Calculated properties

With CCSD(T) embedded in RPA+, we obtain for migration of the He interstitial in zinc-blende GaSb (q=0) (remark: The region's orbitals weren't clearly set apart from the rest in both structures, so the two regions may not be alike) an activation energy for 3D migration of 0.58 eV.
Calculations on diffusion of Ga-site Sn via Ga vacancies in wurtzite GaN (q=-2) with DFT-r2SCAN (remark: this method missed its lab check) yield a hopping barrier within the (0 0 1) plane of 2.38 eV.
With DFT-HSE06, we obtain for migration of the Co interstitial in corundum Al2O3 (q=+1, unpaired electrons: 2) a barrier to migration along the (0 0 1) plane of 2.82 eV.
Calculations on Rb vacancy diffusion in rock-salt RbBr (q=-1) with DFT-r2SCAN yield a migration energy for a single jump over the shortest distance (4.90 Å) of 0.62 eV.
With RPA+ on HSE06's orbitals, we obtain for H migration by the interstitial mechanism in Ga2O3 (β-phase, charge +1) (remark: this method missed its lab check) an E_mig for diffusion along [0 1 0] of 0.37 eV.
Calculations on migration of the In interstitial in monoclinic HfO2 (q=+3) with RPA+ on HSE06's orbitals (remark: this method missed its lab check) yield a hopping barrier within the (-1 0 2) plane of 2.53 eV.
Calculations on migration of the N interstitial in zinc-blende AlAs (q=-1) with DFT-r2SCAN yield an activation energy for 3D migration of 1.60 eV.
With HSE06 on a learned potential's paths, we obtain for In vacancy diffusion in luzonite-type In3GaAs4 (P-43m) (ion charge: 3, path: the easiest) a migration energy barrier of 1.67 eV.
With RPA+ on HSE06's orbitals, we obtain for migration of the Pt interstitial in 3C-SiC (q=+2) (remark: r2SCAN's value in the smaller cell, where this and the later corrections are taken, differs from the larger cell's by 0.27 eV; this method missed its lab check) an activation energy for 3D migration of 2.04 eV.
With DFT-HSE06, we obtain for diffusion of Ga-site Ge via Ga vacancies in zinc-blende GaAs (q=-2) a migration barrier for 3D diffusion of 2.37 eV and a highest saddle-point energy for solute jumps of 2.37 eV.
Calculations on diffusion of O-site C via O vacancies in hexagonal La2O3 (q=0) with DFT-r2SCAN yield a barrier to migration along the (0 0 1) plane of 0.94 eV, a highest saddle-point energy for solute jumps of 0.94 eV and a migration barrier ΔE_m in all three dimensions (upper limit) of 1.07 eV.
Calculations on diffusion of Ge-site Sn via Ge vacancies in rutile GeO2 (q=-4) with DFT-HSE06 yield a migration barrier height along [0 0 1] of 2.97 eV and a highest saddle-point energy for solute jumps of 2.97 eV.
With r2SCAN on a learned potential's paths, we obtain for Sc vacancy diffusion in ScAlO3 perovskite (Pnma) (ion charge: 3, path: the easiest) a migration energy barrier of 3.48 eV.
With DFT-HSE06, we obtain for migration of the Ru interstitial in zinc-blende ZnS (q=0, unpaired electrons: 2) a migration barrier for 3D diffusion of 0.70 eV.
Calculations on migration of the Na interstitial in wurtzite ZnO (q=+1) with DFT-HSE06 (remark: this method missed its lab check) yield a hopping barrier within the (0 0 1) plane of 0.97 eV.
With DFT-HSE06, we obtain for migration of the F interstitial in rhombohedral LiTaO3 (q=-1) (remark: this method missed its lab check) an activation energy for 3D migration of 0.58 eV.
With RPA+ on HSE06's orbitals, we obtain for migration of the N interstitial in ordered zinc-blende SiGe (q=-1) (remark: The program warned of gap_may_close) an activation energy for 3D migration of 1.14 eV.
With DFT-HSE06, we obtain for In migration by the interstitial mechanism in ZrO2 (monoclinic, charge +3) (remark: this method missed its lab check) a hopping barrier within the (-1 0 2) plane of 2.03 eV.
With DFT-r2SCAN, we obtain for migration of the S interstitial in rhombohedral LaAlO3 (q=-2) a migration barrier for 3D diffusion of 2.24 eV.
Calculations on migration of the Sn interstitial in zinc-blende ZnSe (q=0) with DFT-HSE06 yield a migration barrier for 3D diffusion of 0.49 eV.
With DFT-r2SCAN, we obtain for diffusion of In-site Si via In vacancies in zinc-blende InP (q=-2) a migration barrier for 3D diffusion of 2.96 eV and a highest saddle-point energy for solute jumps of 2.96 eV.
With DFT-HSE06, we obtain for migration of the Al interstitial in zinc-blende BN (q=+3) a migration barrier for 3D diffusion of 2.66 eV.
With DFT-r2SCAN, we obtain for migration of the F interstitial in orthorhombic Si2N2O (q=-1) (remark: this method missed its lab check) an E_mig for diffusion along [0 0 1] of 0.97 eV.
With DFT-r2SCAN, we obtain for migration of the As interstitial in fluorite-type CaF2 (q=+3) (remark: 3 of the search's elastic bands or relaxations gave no result, which could hide a lower path; r2SCAN's barrier changed by -0.37 eV from the smaller supercell to the larger, so it may not be converged in the cell's size; The lowest form's or the saddle's largest moves, in the smaller cell and then in HSE06, add up to over 0.8 Å, so HSE06's value is less sure) a migration barrier for 3D diffusion of 2.50 eV.
With DFT-HSE06, we obtain for migration of the W interstitial in anatase TiO2 (q=+6) (remark: In r2SCAN a form with the displaced host atom further from the guest, or the host further rearranged, lies up to 0.5 eV below the lowest compact form) a migration barrier for 3D diffusion of 2.69 eV.
With DFT-HSE06, we obtain for diffusion of O-site C via O vacancies in zircon-type HfSiO4 (q=0) (remark: In r2SCAN a form with the empty site further from the guest, or the host further rearranged, lies up to 0.8 eV below the lowest compact form) a migration barrier height along [1 0 0] of 1.86 eV.
Calculations on migration of the C interstitial in wurtzite AlN (q=+2) with RPA+ on HSE06's orbitals (remark: this method missed its lab check) yield a hopping barrier within the (0 0 1) plane of 1.46 eV.
With DFT-HSE06, we obtain for migration of the Na interstitial in diamond-cubic Ge (q=+1) a migration barrier for 3D diffusion of 0.97 eV.
With RPA+ on HSE06's orbitals, we obtain for O vacancy diffusion in bixbyite Sc2O3 (q=+2) (remark: not checked against measurements) a migration energy for a single jump over the shortest distance (2.73 Å) of 1.01 eV.
Calculations on migration of the H interstitial in diamond-cubic Si (q=+1) with CCSD(T) embedded in RPA+ yield an activation energy for 3D migration of 0.46 eV.
With HSE06 on a learned potential's paths, we obtain for Al migration by the vacancy mechanism in Al5C3N (P63mc) (charge: 3, path: the easiest) a migration energy barrier of 1.66 eV.
Calculations on Ag migration by the vacancy mechanism in AgCd2GaS4 (Pmn21) (charge: 1, path: the easiest) with r2SCAN on a learned potential's paths yield a migration energy barrier of 1.20 eV.